{"formula": "Zn2InSb2", "sg": "I4/mmm, no. 139", "case": "biaxially strained by +2.4% in the (110) plane, cell otherwise fixed", "xc": "PET-MAD-S 1.6 (machine-learned potential)", "energy relative to the unstrained cell [meV/atom]": 6.060, "mean in-plane stress, positive in tension [GPa]": 1.502}
{"formula": "CdHg4SeTe4", "sg": "Imm2, no. 44", "case": "biaxially strained by -3% in the (001) plane, cell otherwise fixed", "xc": "PBEsol", "energy relative to the unstrained cell [meV/atom]": 18.66, "mean in-plane stress, positive in tension [GPa]": -3.218}
{"formula": "BaCa5O6", "sg": "C2/m, no. 12", "case": "biaxially strained by +3% in the (001) plane", "xc": "SevenNet-l3i5 (machine-learned potential)", "energy relative to the unstrained cell [meV/atom]": 15.65, "mean in-plane stress, positive in tension [GPa]": 5.188}
{"formula": "indium beta-alumina (InAl11O17)", "case": "biaxially strained by +2% in the (10-10) plane, cell otherwise fixed", "xc": "r²SCAN+rVV10", "energy relative to the unstrained cell [meV/atom]": 10.12, "mean in-plane stress, positive in tension [GPa]": 7.287}